{"formula": "niobium tungsten chromium nitride NbW₄CrN₆", "sg": "P6̄m2", "case": "neutral tungsten vacancy (V_W) (site 2 of 2), 48 atoms per supercell", "xc": "PBEsol", "remark": "not the ground state; doubtful", "mean outward relaxation of the nearest neighbours around the defect [Å]": 0.031, "maximum host-atom displacement [Å]": 0.249}
{"formula": "Fe-Co compound Fe₁₁Co₅", "sg": "P4/mmm", "case": "neutral cobalt vacancy (V_Co) (site 1 of 3), 32 atoms per supercell", "xc": "r2SCAN", "mean outward relaxation of the nearest neighbours around the defect [Å]": -0.076, "maximum host-atom displacement [Å]": 0.076}